Calculated properties

compound; system; theory; remark; result
amorphous InGaZnO4; "Ga atom (bonded to 4 O; 3.20 Å from the defect) at an O vacancy holding one H (charge -1; as H on metal; the missing O was bonded to 2 In and 1 Ga; nearest metals In at 1.9 Å, In at 2.5 Å, Ga at 3.1 Å, Ga at 3.7 Å and Ga at 3.8 Å)"; r2SCAN; "such values missed their lab check; a learned potential made the glass; it may ionize in a larger cell; metals trap two of the electrons, and in HSE06 such forms are almost never as stable as charge +1"; "⁷¹Ga QCC (C_Q) -12.7 MHz; quadrupolar asymmetry parameter η_Q 0.45"
amorphous-phase Ga2O3; Ga atom (bonded to 5 O at 1.87 to 2.09 Å), defect-free quenched configuration #1; r2SCAN with semicore states; "such values missed their lab check; a learned potential made the glass"; ⁷¹Ga QCC (C_Q) -17.3 MHz